Computed values

Compound; Space group; Functional; Calculated band gap [eV]
rhombohedral Mg2TiSiO6; No. 146; GW (G₀W₀@PBE); 5.70